DFT results

With PBE0-D3(BJ), we obtain for gaseous HfBr4 a Hf-Br bond distance, center to ligand of 2.448 angstrom, a q_IAO of the central Hf of 1.05 e and a Q_Bader of the central Hf of 2.27 e. Calculations on gaseous HfBr3 (name: hafnium tribromide) with ωB97X-D3(BJ) yield a central atom–ligand distance d(Hf–Br) of 2.467 angstrom and a Br-Hf-Br bond angle of 120 deg.